DFT results

orthorhombic BSeCl (Amm2, orthorhombic); DFT-LDA (remark: without LO-TO splitting); ω_max(Γ) 989 cm⁻¹
monoclinic Li4Ba2Ca2Sb3As (Cm, monoclinic); MACE-MPA-0 (machine-learned potential); bulk modulus K 36 GPa
SrBi2O6 (P-31m), +1.5% biaxial strain in the (10-10) plane; r²SCAN+SOC; calculated Eg^dir 1.997 eV
Mo2GeSi3 (P4mm); BEEF-vdW; density of states within about 0.2 eV of the Fermi energy 0.102 states/eV per atom
tetragonal Li3InAl2Se6 (I-4, tetragonal); optB88-vdW; V/N 24.6 Å^3/atom
hexagonal CaPt5 (P6/mmm, hexagonal), using the CePt5 cell parameters; GGA-PBEsol; calculated band gap 0.00 eV
tetragonal LiCd2AlSe4 (I-4, tetragonal); SevenNet-l3i5 (machine-learned potential); wavenumber of the lowest-lying optical phonon at the Brillouin zone centre (negative if imaginary) 48.90 cm⁻¹
trigonal PtSnTe3S (P3m1, trigonal); LDA (VWN); density of states within about 0.2 eV of the Fermi energy 0.400 states/eV per atom
rhombohedral HfZr2C2 (R-3m, rhombohedral); r²SCAN-L; density of states within about 0.2 eV of the Fermi energy 0.441 states/eV per atom
rhombohedral LaAuSTe (R-3m, rhombohedral); vdW-DF-C09; V/N 27.7 Å^3/atom
ScKSe2 (R3m); RPA@r²SCAN; formation enthalpy -1.72 eV/atom
Sc3RuGa3Ge2 (P-62m); LAK; formation enthalpy -0.71 eV/atom
tetragonal FeMn2CoAl2 (I4/mmm, tetragonal); HSE; formation enthalpy -0.13 eV/atom
B5P3NSb (R3m); r²SCAN+SOC (remark: doubtful: it includes the strain energy of another functional's geometry); formation enthalpy 0.01 eV/atom
cubic KNa2P (Fm-3m, cubic); GGA-PBEsol (remark: doubtful); static dielectric constant ε0 18.1
hexagonal ThIn2F6 (P-62m, hexagonal); SCAN+rVV10; V/N 16.8 Å^3/atom
monoclinic Ca4SeS5 (Cm, monoclinic); GGA-PBEsol; direction-averaged hole mass mh (harmonic mean) 0.340 mₑ; GH 17.12 GPa; Young's modulus (Voigt–Reuss–Hill average) 46.11 GPa; VRH Poisson's ratio 0.346; isotropic aggregate VP 4.911 km/s
tetragonal TaVSi2P2 (P4mm, tetragonal); r²SCAN; density of states within about 0.4 eV of the Fermi energy 0.223 states/eV per atom; max. Γ phonon freq. (computed cell) 550.5 cm⁻¹
LaGa6Pd (P4/mmm); BEEF-vdW (remark: doubtful); density of states within about 0.2 eV of the Fermi energy 0.353 states/eV per atom
Au2Cu (I4/mmm); BEEF-vdW; calculated band gap 0.00 eV
tetragonal Ag2MnPbSe4 (I-42m, tetragonal); r²SCAN; density of states within about 0.2 eV of the Fermi energy 0.441 states/eV per atom; electron spin polarization in an energy window around EF 25.59 %; largest atomic spin magnetic moment 4.152 Bohr magnetons
monoclinic Ta2Nb2CN (Pm, monoclinic); r²SCAN; e-ph coupling constant 0.489; electron MFP at 300 K 6.400 nm
BaSrO4 (Cmmm), +1% biaxial strain in the (100) plane; r²SCAN+D4 (remark: without LO-TO splitting); ω_max(Γ) 921 cm⁻¹
orthorhombic Sc2Ni2Si (Immm, orthorhombic), (001)-plane biaxial strain: -2.25%; DFT-LDA; density of states within about 0.2 eV of the Fermi energy 0.829 states/eV per atom; energy relative to the unstrained structure 13.27 meV per atom; average in-plane normal stress (+ tensile, − compressive) -6.593 GPa
tetragonal SrCa3Zn2 (P4/mmm, tetragonal); r²SCAN; formation enthalpy -0.14 eV/atom
trigonal Al2B2P3As (P3m1, trigonal), applied [0001]–[11-20] shear of +4.5%; GGA-PBEsol (remark: without LO-TO splitting); ω_max(Γ) 710 cm⁻¹
tetragonal CsMgTlF4 (I4mm, tetragonal); r²SCAN+D3(BJ); V/N 17.4 Å^3/atom
monoclinic MgZn2AsClI2 (Pm, monoclinic); GGA-PBEsol; ε∞ (isotropic average) 5.385; long-wavelength index of refraction (isotropic average) 2.321
monoclinic GeBiTe2Se (C2, monoclinic), (001)-plane biaxial strain: +1%; DD-r²SCANH; calculated band gap 0.75 eV
orthorhombic Ti3VCN (Imm2, orthorhombic); MS-PBEl; formation enthalpy -0.89 eV/atom
Hf2TiGeO8 (C222), on the lattice of Hf2SnGeO8; GGA-PBEsol; ε∞ (isotropic average) 4.859; long-wavelength index of refraction (isotropic average) 2.204
MgCN2 (R-3m); G0W0+BSE; binding energy E_bind of the lowest momentum-direct exciton 1.478 eV; refractive index n at 589 nm with electron-hole interaction 1.831